Simulation summary

Q: What does PBE give for CoNiGeSi(110) surface (Pmm2) (8.9 Å thick layer)?
A: The calculated band gap is 0.0 eV.